First-principles data

Compound	Theory	Remark	Ti–Cl distance in the transition state, breaking bond [Å]	q_ads(TS), net Bader charge [e]	ΔZPE‡ (forward) [eV]
reaction Ti(N(CH3)2)Cl* → Ti(N(CH3)2)* + Cl* on Si/Ti-terminated C54-TiSi2(131) (axes a < b < c)	rev-vdW-DF2	the saddle has no imaginary mode on a rigid slab	3.05	-0.15	-0.02